Simulation summary

According to GFN1-xTB (tight binding), CuAu-ordered Ga2PAs (P-4m2, #115) (-1% (001) biaxial strain) has a strain energy E_s of 1.561 meV atom⁻¹ and a mean in-plane stress (negative in compression) of -1.058 GPa.
According to optB88-vdW, Be (P6_3/mmc, #194) (uniaxial ε_[0001] = +2.4%, ε_⊥ = 0) (remark: doubtful) has a strain energy E_s of 5.122 meV atom⁻¹.